SG4 run on RbAlTe2 in I4/mcm (remark: without LO-TO splitting) finished: highest-frequency Γ mode without LO–TO splitting = 337 1/cm
r2SCAN run on Ca2Pb3Bi2O2 in P-4m2 (remark: doubtful) finished: softest optical mode frequency at q = 0 (negative if unstable) = 27.02 1/cm